Calculated properties

GW (G0W0 from r2SCAN) predicts that delta-vanadyl phosphate (+2% [001] uniaxial strain) has a calculated Eg of 3.87 eV.
GW (G0W0 from r2SCAN) predicts that InGa3AsPSb2 in I212121 has a calculated Eg of 0.71 eV.
PBEsol gives orthorhombic Sc2S2Te in Immm, #71 a softest optical mode frequency at q = 0 (negative if unstable) of 48.79 cm^-1.
mTASK gives trigonal Pb2Mg2SSe3 in P3m1, #156 a hole conductivity effective mass (directional harmonic mean) of 0.678 mₑ.
HSE06 gives tetragonal VFeGa in I4mm, #107 a bulk modulus of 207 GPa.
SevenNet-0 (machine-learned potential) gives monoclinic CdHg2S3 in Cc, #9 a Hill shear modulus of 8.75 GPa, an E_Hill of 24.71 GPa, a Poisson's ratio (Voigt–Reuss–Hill average) of 0.412, a longitudinal sound velocity vl (polycrystalline) of 3.052 km s⁻¹, a polycrystalline transverse sound velocity of 1.181 km s⁻¹ and a Debye temperature derived from elastic moduli of 133.1 K.
PBEsol predicts that Nb3Mo2Ru in Cmmm has a mean atomic volume of 16.0 Å3/atom.
PBEsol predicts that cubic TaRuPt4 in F-43m, #216 has a softest optical mode frequency at q = 0 (negative if unstable) of -72.70 cm^-1.
HSE06+D3(BJ) predicts that rhombohedral MgY2Te4 in R-3m, #166 (lattice fixed to that of MgBi2Te4) has a calculated Eg of 1.76 eV.
HISS gives Pb8Cd2SeS5Te4 in Cm a calculated Eg of 1.10 eV.
PET-OMat-S (machine-learned potential) predicts that tetragonal PrAuAl3 in I4mm, #107 has a bulk modulus of 86 GPa.
PET-MAD-S 1.6 (machine-learned potential) predicts that hexagonal Pb3Si3N8 in P-6, #174 ((0001)-plane biaxial strain: +0.8%) has an E_strained − E_unstrained of 1.123 meV per atom and an average of the two in-plane principal stresses (tension taken as positive) of 1.605 GPa.
PBEsol predicts that Mn2TiS4 in Cm (+0.8% biaxial strain in the (001) plane) has a N(E) within ~0.2 eV of EF of 0.735 states/eV per atom, a degree of spin polarisation around EF of -19.24 %, a max. atomic spin moment ms of 1.707 Bohr magnetons, an E_strained − E_unstrained of 1.086 meV per atom and an average of the two in-plane principal stresses (tension taken as positive) of 1.442 GPa.
GFN1-xTB (tight binding) predicts that rhombohedral Ga5P4Sb in R3m, #160 has a mean atomic volume of 23.7 Å3/atom.
PBEsol gives monoclinic FePt2Ni6 in C2/m, #12 a mean atomic volume of 11.6 Å3/atom.
WC predicts that Mn5Co in P-62m has a N(E) within ~0.2 eV of EF of 1.229 states/eV per atom.
WC gives orthorhombic Al2STe2 in Imm2, #44 a mean atomic volume of 28.3 Å3/atom.
AK13 gives trigonal Zr2SnS6 in P-3m1, #164 ((0001)-plane biaxial strain: -1.2%) an electron band mass of 0.78 mₑ.
r2SCAN+D3(BJ) gives orthorhombic La2AuCu in Pmc21, #26 a mean atomic volume of 25.8 Å3/atom.
r2SCAN predicts that La4CoBi2 in P21/m has a mean atomic volume of 32.2 Å3/atom.
MS1 gives orthorhombic SrCu2O3 in Pmmn, #59 a N(E) within ~0.4 eV of EF of 0.293 states/eV per atom.
r2SCAN predicts that orthorhombic TiSn2 in Fddd, #70 has a bulk modulus of 71 GPa.
r2SCAN predicts that cubic ZrAg3 in Pm-3m, #221 has a bulk modulus of 106 GPa.
PET-OMat-S (machine-learned potential) gives CoPd4In3 in P2/m (+0.8% biaxial strain in the (001) plane) a mean atomic volume of 16.9 Å3/atom.
LAK predicts that tetragonal MgAg2Cd in P4/mmm, #123 has a N(E) within ~0.2 eV of EF of 0.278 states/eV per atom.
PBEsol+U predicts that rhombohedral Mg2MoInO6 in R3, #146 ((0001)-plane biaxial strain: +2%) has a magnetization M of 0.10 μB per atom.
rVV10 predicts that C34H20F4O2 in P-1 (at 6 GPa) (remark: doubtful: the cell isn't fully relaxed) has a hole conductivity effective mass (directional harmonic mean) of 1.203 mₑ.
r2SCAN+D3(BJ) gives triclinic C9H8ClNO3 in P-1, #2 (at 6 gigapascals) (remark: doubtful: the cell isn't fully relaxed) a hole conductivity effective mass (directional harmonic mean) of 3.647 mₑ.
MACE-MPA-0 (machine-learned potential) gives HfNi6Ge6 in P6/mmm a Hill shear modulus of 71.33 GPa, an E_Hill of 184.8 GPa, a c11 of 236.1 GPa, a c12 of 99.88 GPa, a c13 of 89.43 GPa and a c33 of 336.6 GPa.
r2SCAN predicts that tetragonal Zr4Cu3 in I4/mmm, #139 has a calculated density of 7.246 g cm⁻³, a mean nearest-neighbour (NN) spacing of 2.768 Å, a lattice parameter a of 3.250 Å, a cell length c of 24.11 Å and an average distance from the Zr site to the atoms in its nearest-neighbour shell of 3.096 Å.
PET-OMat-S (machine-learned potential) gives tetragonal MgPd5AlGa in I4mm, #107 (remark: without LO-TO splitting) a top zone-centre optical mode of 287 cm^-1.
HSE06 predicts that TaPd7 in C2/m (remark: doubtful: it includes the strain energy of another functional's geometry) has a formation energy of -0.42 eV atom⁻¹.